Computed values

At the revPBE level, Cd2SSe (space group Cm) (Cm order with 50% unlike pairs) (remark: doubtful: it includes the strain energy of another functional's geometry) shows an enthalpy of formation of -0.6 eV/atom. At the r²SCAN+rVV10 level, trigonal In3P2As (space group P3m1) (P3m1-ordered, unlike-pair fraction 17%) (remark: doubtful: it includes the strain energy of another functional's geometry) shows an enthalpy of formation of -0.3 eV/atom. According to r2SCAN meta-GGA, rhombohedral Cd4S3Se (space group R-3m) (remark: doubtful: it includes the strain energy of another functional's geometry) has an enthalpy of formation of -0.7 eV/atom. According to DFT (PBE), cubic Ga4P (space group P-43m) (remark: doubtful: it includes the strain energy of another functional's geometry) has an enthalpy of formation of 0.1 eV/atom.